Computed values

At the SevenNet-0 (machine-learned potential) level, monoclinic Sn3Si2GeO12 (P2, #3) (remark: doubtful: the cell and its end members may not have kept one structure) shows an energy of mixing from SnSiO4 and SnGeO4 in the P2 structure of 2.308 meV/atom.